First-principles data

Formula  System  Method  Remark  Result
Al/P co-doped tetragonal HfO₂ (P42/nmc) with 3.12% Al and 3.12% P on the cation sites  zero stress, one Hf₃₀AlPO₆₄ special quasirandom structure (SQS)  r2SCAN+rVV10  the tetragonal cell is distorted, and is tetragonal only on average  ⟨Z*⟩ of Al 3.29 e; ⟨Z*⟩ of Hf 5.22 e; ⟨Z*⟩ of P 4.16 e; ⟨Z*⟩ of O -2.57 e
monoclinic (P21/c) ZrO2 with Al on 3.12% of the cation sites and H on 1.56% of the anion sites  stress-free, one quasi-random Zr31AlO63H cell  r2SCAN+rVV10  -  ⟨Z*⟩ of Al 3.40 e; ⟨Z*⟩ of Zr 5.27 e; ⟨Z*⟩ of O -2.63 e; ⟨Z*⟩ of H -0.91 e